First-principles data

PET-OMAD-S (machine-learned potential) gives a sheet of TiSn3Se8 (+0.75% uniaxial strain in its plane, at right angles to a shortest lattice vector) a strain energy per atom of 0.372 meV per atom and a uniaxial membrane stress (negative in compression) of 0.388 N/m. PET-MAD-S 1.6 (machine-learned potential) gives CuAgB2Se4 (I-4) (+0.5% (001) biaxial strain) a strain energy per atom of 0.305 meV per atom and a mean in-plane stress σ∥ (positive = tensile) of 0.534 GPa. rev-vdW-DF2 predicts that HoSCl (Pmmn) (under uniaxial strain of +1.5% in the [001] direction, other dimensions fixed) (remark: doubtful) has a strain energy per atom of 0.143 meV per atom. PBEsol predicts that HfZrIr2Co2In2 (P-4m2) (-1.6% (001) biaxial strain) (remark: doubtful) has a strain energy per atom of 5.324 meV per atom. MACE-MPA-0 (machine-learned potential) predicts that Ti3RuZn2 (P4/mmm) ([001] axis strained uniaxially by +1%) has a strain energy per atom of 0.500 meV per atom and an axial stress under uniaxial loading (tensile positive) of 1.043 GPa. PBEsol gives Hf2S (P63/mmc) (-0.8% uniaxial strain along [1-100]) a strain energy per atom of 0.756 meV per atom and an axial stress under uniaxial loading (tensile positive) of -1.288 GPa. r2SCAN predicts that Y2Ni4AlSi3 (P-4m2) (-0.8% biaxial strain in the (001) plane) has a strain energy per atom of 1.232 meV per atom and a mean in-plane stress σ∥ (positive = tensile) of -1.613 GPa. PET-OMat-S (machine-learned potential) gives YBiO4 (I41/amd) (ε_biax = -2.4% in the (001) plane, all other strains zero) a strain energy per atom of 13.61 meV per atom and a mean in-plane stress σ∥ (positive = tensile) of -5.890 GPa. PBEsol gives CrCo2Ge (Fm-3m) (-1.5% (110) biaxial strain) (remark: doubtful) a strain energy per atom of 7.255 meV per atom. PBEsol predicts that eta-AuSn4 (Ccce) (strained +3% in shear between [010] and [001]) (remark: doubtful) has a strain energy per atom of 0.349 meV per atom. CHGNet 0.3.0 (machine-learned potential) predicts that PuTl3 (Pm-3m) (+4.5% (111) biaxial strain) has a strain energy per atom of 6.476 meV per atom and a mean in-plane stress σ∥ (positive = tensile) of 0.810 GPa. MACE-MPA-0 (machine-learned potential) gives Mg2Ni2Al (Immm) (strained +4.5% in shear between [001] and [100]) a strain energy per atom of 4.263 meV per atom and a shear component of the stress tensor of 1.943 GPa.